Computed values

* Sc3SbTe3 [No. 214], evaluated at temperature T = 300 K: r²SCAN+rVV10 upper cut-off frequency enclosing 50% of the integrated spectral thermal conductivity κ(ω) for 100 nm grains 66 cm^-1, upper cut-off frequency enclosing 90% of the integrated spectral thermal conductivity κ(ω) for 100 nm grains 127 cm^-1
* HfZr2Pd4Sb4 [No. 121]: r²SCAN with spin–orbit coupling (remark: The undoped crystal's own electrons and holes change the coefficient by 10 μV/K or more up to 10¹⁸ per cm³ at 600 K and up to 10¹⁹ at 900 K, and the second set's often at heavier doping and lower temperature too. Those values hang on the gap, and on giving electrons and holes the same relaxation time. HSE06 gives these bands a gap of 0.77 eV) intrinsic a-axis conductivity per unit relaxation time (σ_a/τ) at T = 600 K 0.010 ×10¹⁸ per Ω m s, intrinsic a-axis conductivity per unit relaxation time (σ_a/τ) at T = 900 K 0.19 ×10¹⁸ per Ω m s, ratio of c-axis electrical conductivity to relaxation time at 600 K without doping 0.0090 ×10¹⁸ per Ω m s, ratio of c-axis electrical conductivity to relaxation time at 900 K without doping 0.19 ×10¹⁸ per Ω m s
* RbTlSiS3 [No. 12]: r²SCAN+rVV10 rms vibrational amplitude of rubidium along a single axis at T = 298 K 0.168 angstrom, rms vibrational amplitude of thallium along a single axis at T = 298 K 0.170 angstrom, rms vibrational amplitude of silicon along a single axis at T = 298 K 0.125 angstrom, rms vibrational amplitude of sulfur along a single axis at T = 298 K 0.155 angstrom
* SrCu2O3 [No. 65], evaluated at temperature T = 300 K: r2SCAN upper cut-off frequency enclosing 50% of the integrated spectral thermal conductivity κ(ω) for 100 nm grains 102 cm^-1, upper cut-off frequency enclosing 90% of the integrated spectral thermal conductivity κ(ω) for 100 nm grains 269 cm^-1